First-principles data

When a V_Cu center in tetragonal CuGa3As2Se2 (P-4m2, No. 115) is calculated with DD-RSH-CAM, the transition level above valence band (0/-1) is 0.05 eV and the transition level below conduction band (0/-1) is 1.24 eV.
We ran r2SCAN meta-GGA on K2AgSb3O9 (Pn-3) and found that its calculated least direct gap is 1.79 eV and its calculated band gap with spin-orbit coupling is 1.67 eV.
When a V_Sb center in zinc-blende GaSb is calculated with r2SCAN meta-GGA (remark: v_Sb(-1) can rearrange into a lower defect; v_Sb(-2) can rearrange into a lower defect; v_Sb can rearrange into a lower defect; at or just beyond a band edge in HSE06), the transition level above valence band (-1/-2) is 0.61 eV.
We ran r²SCAN+U+rVV10 on V3SCl7 (Cm) and found that its volume is 21.9 Å³/atom.
We ran r²SCAN+rVV10 on orthorhombic LuScS2Cl2 (Pmm2, No. 25) and found that its layer spacing in the crystal is 7.41 Å and its shortest contact between layers is 3.69 Å.
We ran r²SCAN with HSE06 band edges on a S_i center in monoclinic Na2Cu4S3 (C2/m, No. 12) (optimal growth conditions for forming the defect) (remark: further charges may be stable) and found that its formation energy with Fermi level in mid gap is 1.83 eV.
We ran HSE06 hybrid DFT on the gamma-MnS(21-30) surface (terminated by MnS over MnS, from the bulk band edges) and found that its ionization energy is 6.89 eV.
When a statistically disordered mixed crystal of Cu2Cd0.25Zn0.75GeS4 (Pmn2_1, No. 31) is calculated with HSE06 hybrid DFT, the calculated band gap with spin-orbit coupling is 1.75 eV and the calculated gap bowing is 0.00 eV.
When the (0001) surface of Mn2Ge (P-62m) (ending in Mn3Ge2 over Mn3Ge) is calculated with r2SCAN meta-GGA, the work function is 4.39 eV.
When the gamma0-Li2ZnSiO4(021) surface (terminated by 2 Li over 2 O) is calculated with r2SCAN meta-GGA, the filled surface states above valence top is 0.70 eV, the empty surface states below conduction bottom is 0.43 eV and the tensile surface stress averaged over directions is -0.1 N/m.
When the langasite-type Ca3Al3TaSi2O14(10-10) surface (terminated by O over Ca, from the bulk band edges) is calculated with r2SCAN meta-GGA, the electron affinity is 2.57 eV.
When interstitial Li in Ag2O3 (Fdd2) is calculated with r²SCAN with HSE06 band edges, the transition level above valence band (+1/0) is 1.68 eV and the transition level below conduction band (+1/0) is 0.07 eV.
When the (20-1) surface of Cu2CdSnSeS3 (Cm) (ending in CdSnS2 over Cu2SeS and, on the other side, ending in Cu2SeS over CdSnS2) is calculated with r2SCAN meta-GGA, the mean surface energy is 0.50 J/m² and the mean tensile surface stress averaged over directions is 0.5 N/m.
When the monoclinic Lu2Ti2O7(110) surface (C2/m, No. 12) (terminated by O over O and Lu, from the bulk band edges) is calculated with HSE06 hybrid DFT, the ionization energy is 8.30 eV.
We ran r²SCAN+rVV10 with HSE06 band edges on a F_Te center in tetragonal Rb5LiO2Te (P4/mmm, No. 123) (optimal growth conditions for forming the defect) (remark: further charges may be stable) and found that its formation energy with Fermi level at valence band top (charge +1) is -0.60 eV and its formation energy with Fermi level at valence band top (charge -1) is 3.74 eV.
We ran HSE06 hybrid DFT on Na on Zn's site next to a vacancy of Zn in wurtzite ZnO (P63mc) (remark: the host may rearrange around Na_Zn–v_Zn(0)) and found that its transition level above valence band (0/-2) is 1.22 eV and its transition level below conduction band (0/-2) is 1.31 eV.
We ran r²SCAN+rVV10 with HSE06 band edges on hexagonal AcCl3 (P6_3/m, No. 176) (remark: only lower bounds) and found that its p type limit above valence band is 0.55 eV and its n type limit below conduction band is -0.13 eV.
When an O_P center in monoclinic Na2Ge3P3 (C2/m, No. 12) (Wyckoff position 4i (0.25, 0, 0.8)) is calculated with r²SCAN with HSE06 band edges, the transition level above valence band (+1/-1) is 1.06 eV and the transition level below conduction band (+1/-1) is 0.66 eV.
When tetragonal Ti2Ni9Rh (P4/mmm, No. 123) is calculated with r2SCAN meta-GGA, the net moment is 0.00 μB/atom.
We ran r²SCAN with HSE06 band edges on Cl on O's site in Ag2Ti4O9 (C2/m) (site 4i at 0.48 0 0.14) and found that its zero phonon line (hole capture at charge 0) is 2.36 eV, its relaxation energy (hole capture at charge 0) is 0.55 eV, its mean phonon energy (hole capture at charge 0) is 82 meV, its lower bound on the Huang Rhys factor (hole capture at charge 0) is 6.7, its classical barrier to nonradiative capture (hole capture at charge 0) is 1.49 eV and its emission peak if radiative (hole capture at charge 0) is 1.81 eV.
When a Ti_Ta center in tetragonal Ba2YTaO6 (optimal growth conditions for forming the defect) is calculated with r²SCAN with HSE06 band edges, the formation energy with Fermi level in mid gap is -0.47 eV.
We ran r²SCAN with HSE06 band edges on a samarium substitutional on silver in kesterite Ag₂ZnSiSe₄ (site 2c at 0 0.5 0.25) and found that its unpaired electrons outside 4f shells (charge +2) is 0.00, its unpaired electrons outside 4f shells (charge +1) is 1 and its unpaired electrons outside 4f shells (charge 0) is 0.00.
We ran DD-RSH-CAM on a Sn_i center in rhombohedral SnS2 (R-3m, No. 166) and found that its transition level above valence band (+4/+2) is 1.69 eV and its transition level below conduction band (+4/+2) is 0.96 eV.
We ran HSE06 hybrid DFT on the tetragonal LiGdCl4(101) surface (I4_1/a, No. 88) (terminated by Cl over Li, from the bulk band edges) and found that its electron affinity is 2.96 eV.